| formula | functional | first-electron trap depth [eV] | relaxation energy of the first added electron [eV] | optical depth of the first trapped electron [eV] |
|---|---|---|---|---|
| fourfold vacancy beside Ti in polar HfO2 at Δμ(O) = −3 eV | VASP (PBEsol, Makov-Payne) | 1.87 | 1.01 | 2.88 |